1. gallium nitride (GaN), gallium-on-nitrogen antisite defect (Ga_{N}), charge +1, spin 3/2, about C3v symmetry, nucleus: Ga with 4 Ga at 2.33 to 2.34 Å, part of the defect and with the most spin: DFT-HSE06 (remark: the isotropic part lacks core polarization) isotropic hyperfine parameter a(⁶⁹Ga) -127 MHz, dipolar hyperfine coupling T(⁶⁹Ga) (A∥ = A_iso + 2T) 0.13 MHz